Calculated properties

## trigonal Te (P3121), (0001) surface, 9.9 Å film
DFT-LDA results
specific surface energy: 0.55 J/m2

## monoclinic ordered In0.8Ga0.2P (Cm)
DFT (PBE) results
a: 7.188 Å
unit cell dimension b: 4.154 Å
c lattice constant: 17.14 Å
volumetric mass density: 4.482 g cm⁻³
⟨dNN⟩: 2.517 Å
average distance from In to its 4 nearest neighbors: 2.563 Å

## rhombohedral ScZnInO4 (scandium zinc indium oxide) (R3m)
MACE-MPA-0 (machine-learned potential) results
arithmetic mean of the Voigt and Reuss shear moduli: 50.08 GPa
isotropic Young's modulus in the Voigt–Reuss–Hill (VRH) scheme: 133.7 GPa
elastic tensor component C11: 218.7 GPa
elastic tensor component C12: 130.9 GPa
elastic tensor component C13: 79.54 GPa
elastic tensor component C33: 204.5 GPa

## monoclinic Co4IrPtNi2Si8 (Cm)
DFT (PBEsol) results
density of states within about 0.4 eV of the Fermi energy: 0.315 states/eV per atom
Co2PtNiSi4–Co2IrNiSi4 mixing energy (Pm endmembers as reference): -0.374 meV per atom

## Ba2PbTiO6 (Fm-3m), neutral O vacancy, 30-atom cell, from the pure elements
SevenNet-l3i5 (machine-learned potential) results
defect formation enthalpy ΔHf: 2.38 eV

## trigonal SnGe7Si4 (P3m1)
GFN1-xTB (tight binding) results
arithmetic mean of the Voigt and Reuss shear moduli: 26.24 GPa
isotropic Young's modulus in the Voigt–Reuss–Hill (VRH) scheme: 70.18 GPa
elastic tensor component C11: 104.7 GPa
elastic tensor component C12: 57.74 GPa
elastic tensor component C13: 46.44 GPa
elastic tensor component C33: 137.3 GPa

## hexagonal CoAg intermetallic (P-6m2)
DFT (PBE) results
E_f: 0.44 eV atom⁻¹

## tetragonal LaCuSb2 (lanthanum copper antimonide) (P4/nmm), (100) surface plane, 6.5 Å film
DFT (PBEsol) results
density of states within about 0.2 eV of the Fermi energy: 0.474 states/eV per atom